First-principles data

Ni8PdAuSn2 [P-1, no. 2]
functional: PET-OMat-S (machine-learned potential)
volume: 13.2 Å³/atom

CdGa4P4Se [Cm]
functional: HSE06
volume: 21.7 Å³/atom